Computed values

We ran DFT-r2SCAN on SrCa2Rh [Pnma] and found that its volume is 32 Å3/atom.

We ran r2SCAN+rVV10 on TlBaPaS4 [I4mm] and found that its electric field gradient V_zz at Pa is -12.6 ×10²¹ V/m² and its quadrupole asymmetry parameter for protactinium is 0.00.